Computed values

compound; theory; remark; result
Pnma NiSi(001) on I4/mmm CaO2(001); r2SCAN+rVV10; this method failed a lab check: work of separation; work of separation per unit area 4.75 J/m2
Nb3Se4(11-20)/PtTe(0001) stack, lattice match 2; r2SCAN+rVV10; -; "work of separation per unit area 0.420 J/m2; minimum interfacial distance 2.97 Å; work function difference (Nb3Se4 minus PtTe) -0.0866 eV"
GaAs0.75Sb0.25–Ge heterointerface (substrate: GaAs(110)); HSE06+SOC; this method failed a lab check: barrier for electrons; band offset CBM(Ge) − CBM(GaAs0.75Sb0.25) -0.0527 eV
P63mc AlN(10-10) on P4bm Ba2TiSi2O8(110); r2SCAN+rVV10; -; "work of separation per unit area 1.89 J/m2; minimum interfacial distance 1.77 Å; interface dipole 0.186 eV"